- CrB-type ZrSi, elements: metals: r2SCAN lowest E_f (antisite pair) 5.67 eV
- Ba2LaTh2Sb3S2 (No. 139): r2SCAN+rVV10 mass density 6.70 g/cm³, decomposition energy ΔEd (compound minus competing phases) 34 meV/atom, cohesive energy Ec 5.29 eV per atom, electronic DOS g(EF) 0.39 per eV per atom
- ScRhGe (No. 189): r2SCAN volume per atom 16.5 Å3/atom
- Sr8Cu4(AsO4)7(CO3)F (No. 6): r2SCAN+U calculated electronic band gap 2.33 eV
- ScMnP (No. 189): r2SCAN net spin moment 0.97 Bohr magnetons per atom
- Ca4ZrN4 (No. 87): r2SCANh calculated electronic band gap 0.00 eV
- CsHf6Te2Se2 (P-4m2): r2SCAN+rVV10 net spin moment 0.00 Bohr magnetons per atom
- InGa2N3 (No. 36): HSEsol volume per atom 12.3 Å3/atom
- KLi8CuCo5Si5O20 (No. 9): r2SCAN+U volume per atom 11.0 Å3/atom
- EuB2O4 (Pccn): r2SCAN energy separation to the next band at the valence band maximum 0.01 eV, smallest separation ΔE_min to the next band for near-edge hole states 0.00 eV
- RbY3F10 (No. 225): r2SCAN+rVV10 heat of formation -4.35 eV per atom
- Sr3GeN3 (R-3), (11-23) surface: r2SCAN surface energy per unit area 0.86 J m-2
- cubic AlSb, face: (1 1 0), atoms: as cut: a search for surface states (r2SCAN+rVV10) calculated total in-gap energy width of surface states 0.82 eV, calculated extension of filled surface states into the gap from the valence band edge 0.10 eV, calculated in-gap extent of unoccupied surface states below the bulk CBM 0.72 eV
- Ca3PbSnAs2Se2 (No. 164): HSE06 calculated Eg (direct) 0.69 eV
- Si2O3Cl2 (No. 122): HSE06 min[E_CB2(k) − E_CB1(k)] for k near the CBM (HSE06, up to 5 eV) 1.52 eV
- B2 RuAl (Pm-3m), (110) surface: r2SCAN surface energy per unit area 2.44 J m-2
- Pt3Ga2Si4 (No. 164), (01-13)-oriented surface: r2SCAN surface energy per unit area 1.16 J m-2
- K4Nb9O16 (Fmm2), (100) surface: LDA surface energy per unit area 0.30 J m-2
- ordered CdSn0.5Ge0.5As2 (No. 82): r2SCAN+rVV10 net spin moment 0.00 Bohr magnetons per atom
- Hf2Ti5Al13 (P4/mmm): r2SCAN G 77 GPa, elastic modulus 189 GPa
- Na3As (P63cm): r2SCAN+rVV10 net spin moment 0.00 Bohr magnetons per atom
- TiTa8N (P4/nmm): r2SCAN K0 207 GPa
- LiAgZn4Al2O8 (No. 6): r2SCAN heat of formation -2.05 eV per atom
- GaZrNbO6 (No. 150): r2SCAN K0 209 GPa